Simulation summary

Task: estimate the GGA-PBE result for an ultrathin sheet of TiSnF₈ (in-plane strain: -1%, biaxial).
Answer: ionization potential 10.71 eV

Q: What does HSE06@PBE give for a sheet of ZrSnS4 (+3% uniaxial strain in its plane, at right angles to a shortest lattice vector)?
A: The ionization potential is 7.09 eV.

Q: What does WC give for an ultrathin sheet of VPO₃ (remark: doubtful)?
A: The ionization potential is 5.11 eV.

Q: What does LAK give for an ultrathin sheet of BiOI (bismuth oxyiodide)?
A: The ionization potential is 6.54 eV.

Q: What does GGA-PBEsol give for an ultrathin sheet of ordered W₀.₅Mo₀.₅Se₁.₅Te₀.₅ (remark: doubtful)?
A: The ionization potential is 5.32 eV.

Task: estimate the GGA-PBE result for an ultrathin sheet of ordered Mo₀.₅W₀.₅S₂.
Answer: ionization potential 5.84 eV

Q: What does HSE give for an ultrathin sheet of Cu₂WS₄ (copper tungsten sulfide) (in-plane strain: +2%, biaxial)?
A: The ionization potential is 6.46 eV.

Q: What does GGA-PBE give for an ultrathin sheet of MoO₂ (molybdenum dioxide) (in-plane strain: +4%, biaxial)?
A: The ionization potential is 6.38 eV.

Task: estimate the LDA result for a sheet of HfPtSe2Te2 (remark: doubtful).
Answer: ionization potential 4.92 eV

Task: estimate the HSE06@PBE result for an ultrathin sheet of BiSbS₃.
Answer: ionization potential 6.65 eV

Task: estimate the RPBE result for an ultrathin sheet of PtSe₂ (platinum diselenide) (in-plane strain: +2%, biaxial).
Answer: ionization potential 5.58 eV

Task: estimate the r2SCAN+rVV10 result for an ultrathin sheet of AlN (aluminum nitride).
Answer: ionization potential 5.57 eV